DFT results

## Ca5Cd4Sn (space group P4/mmm)
MACE-MPA-0 (machine-learned potential) results
lowest optical phonon at the zone centre (negative if imaginary): 39.20 cm⁻¹